Calculated properties

## FeSi-type AlPt, Ag(Pt), substituted fraction x = 1/16
HSE06 results
density of states within about 0.4 eV of the Fermi energy: 0.087 states/eV per atom